Calculated properties

C2H7NS (No. 9) by r2SCAN+rVV10 → mean Bader charge on carbon atoms 0.12 e, mean Bader charge on hydrogen atoms 0.22 e, mean Bader charge on nitrogen atoms -1.17 e, mean Bader charge on sulfur atoms -0.61 e
Sr2SnS5 (No. 18) by r2SCAN → calculated bandgap 1.36 eV; vs observed: Sr2SnS5 (monoclinic): band gap 2.38 eV
CsRbTcO4 (No. 11) by r2SCAN → mean combined spin moment of each Tc atom and the polarization it induces 1 μ_B
C14H13N4O6V (No. 2) by r2SCAN+rVV10 → distance to the convex hull 334 meV/atom, E_coh per atom 5.04 eV atom⁻¹, crystal density 1.76 g/cc
FePdPtAu (No. 99) by r2SCAN → σ_abs/V for a small spherical nanoparticle in water at λ = 400–700 nm 14 μm²/μm³, σ_abs/V for a small spherical nanoparticle in water at λ = 700–1350 nm 4.6 μm²/μm³
Ca2AgZn6 (No. 225) by r2SCAN → σ_abs/V for a small spherical nanoparticle in water at λ = 400–700 nm 20 μm²/μm³, σ_abs/V for a small spherical nanoparticle in water at λ = 700–1350 nm 2.0 μm²/μm³
Sc4GaS3 (No. 139) by r2SCAN → rigidity modulus 62.8 GPa, Young's modulus 154 GPa, Poisson ratio (ν) 0.23, crystal density 3.87 g/cc, bulk modulus under hydrostatic loading 93.6 GPa, universal elastic anisotropy index 0.54
NbVSn4 (No. 140) by r2SCAN → enthalpy of formation -0.01 eV atom⁻¹